Simulation summary

Task: estimate the vdW-DF3-opt1 result for Cd2MgZn3S6 (cadmium magnesium zinc sulfide) in Pm (remark: doubtful: it includes the strain energy of another functional's geometry).
Answer: energy of mixing from CdZn2S3 and CdMg2S3 in the R3m structure 4.973 meV/atom